Calculated properties

According to PBEsol, Li2AuAs [P63/mmc] has a formation energy of -0.57 eV per atom.

At the SevenNet-l3i5 (machine-learned potential) level, Li2CaOTe [P4/mmm] shows a formation energy of -1.70 eV per atom.

According to mBEEF, K2SnHfSe4 [P2/m] has a formation energy of -1.17 eV per atom.

At the vdW-DF3-opt1 level, Hf3S4Se2 [P31m] shows a formation energy of -1.62 eV per atom.

According to PET-MAD-S 1.6 (machine-learned potential), Sc4Pd4AgAu3 [Imm2] has a formation energy of -0.82 eV per atom.

According to HSE06, Ti3Ir2PdAl3 [P-62m] has a formation energy of -0.98 eV per atom.

According to r²SCAN+rVV10, Ir2RhAl3 [Cmmm] has a formation energy of -1.06 eV per atom.

According to r²SCAN, Cd3SSe2 [P3m1] has a formation energy of -0.78 eV per atom.

At the HSE06 level, CaLa2ZrO6 [R3] shows a formation energy of -3.53 eV per atom.

According to LDA, CaNiAlSi2 [I-4m2] (remark: doubtful: it includes the strain energy of another functional's geometry) has a formation energy of -0.57 eV per atom.

According to GAM, Ag4NiAu [P4/mmm] has a formation energy of 0.09 eV per atom.

At the LDA level, RhCo4 [R-3m] (remark: doubtful: it includes the strain energy of another functional's geometry) shows a formation energy of 0.14 eV per atom.

At the r²SCAN+D3(BJ)-ATM level, Cs2SbOF5 [I4mm] shows a formation energy of -2.67 eV per atom.

According to LDA, Rb3KI4 [Cmmm] (remark: doubtful: it includes the strain energy of another functional's geometry) has a formation energy of -1.75 eV per atom.

At the r²SCAN+D3(BJ) level, Nb4Se7S [R3m] shows a formation energy of -1.03 eV per atom.

According to PBEsol, CsRbAuP [P21/m] has a formation energy of -0.46 eV per atom.

According to MACE-MPA-0 (machine-learned potential), MnFe2Co [I4/mmm] has a formation energy of 0.03 eV per atom.

At the LAK level, TaNbAs2 [Pc] (remark: doubtful: it includes the strain energy of another functional's geometry) shows a formation energy of -0.60 eV per atom.

According to PBEsol, Al2P [P-3m1] has a formation energy of 0.07 eV per atom.

According to PBEsol, Zn4SSe3 [Cm] has a formation energy of -0.70 eV per atom.

At the MS1 level, SnZnSeTe [P63mc] (remark: doubtful: it includes the strain energy of another functional's geometry) shows a formation energy of -0.32 eV per atom.

At the r²SCAN+SOC level, NbMo2C2 [R-3m] shows a formation energy of -0.32 eV per atom.

At the LDA level, Al2TeSe4 [I4/m] shows a formation energy of -0.61 eV per atom.

According to r²SCAN+rVV10, Zr2MoSi6 [C222] (remark: doubtful: it includes the strain energy of another functional's geometry) has a formation energy of -0.48 eV per atom.

At the HSE06 level, Ru3Cu2Al5 [P2/m] shows a formation energy of -0.73 eV per atom.

At the PET-OMat-S (machine-learned potential) level, Cu3BiSe4 [P-43m] shows a formation energy of -0.19 eV per atom.

At the PET-OMAD-S (machine-learned potential) level, ZrTiCu2Si4 [P4mm] shows a formation energy of -0.57 eV per atom.

At the vdW-DF-cx level, VWSe2Te2 [P-6m2] (remark: doubtful: it includes the strain energy of another functional's geometry) shows a formation energy of -0.39 eV per atom.

At the PBEsol level, NbRuCu4 [F-43m] shows a formation energy of -0.02 eV per atom.

According to LDA, Na4GaI5 [I4/m] (remark: doubtful: it includes the strain energy of another functional's geometry) has a formation energy of -1.33 eV per atom.

At the HSE06 level, Cd2SSe [P3m1] (remark: doubtful: it includes the strain energy of another functional's geometry) shows a formation energy of -0.74 eV per atom.

According to PBEsol, V3C [Cmcm] has a formation energy of -0.40 eV per atom.